[DFT-r2SCAN] LiMnPO5 (space group P-1), neutral Mn vacancy (site 2 of 2), 32-atom cell (remark: doubtful: a reported test of magnetic order or of stability may not show what is said of it): total spin magnetic moment of the cell = 1 μ_B
[DFT-r2SCAN] Sr2NiWO6 (space group I4/m), Zn substituting for Ni, 1 in 4: total spin magnetic moment of the cell = 6 μ_B, highest spin moment of any atom = 1.689 μ_B
[MGGAC] AcGaF₆ (space group R3̄m, No. 166), neutral Oᵢ defect, cell size N_atoms = 24: total spin magnetic moment of the cell = 2 μ_B, highest spin moment of any atom = 1.428 μ_B
[WC] scheelite-type calcium molybdate (space group I4₁/a, No. 88), Lu_Ca defect, Lu doping level: 25%: total spin magnetic moment of the cell = 0.995 μ_B, highest spin moment of any atom = 0.277 μ_B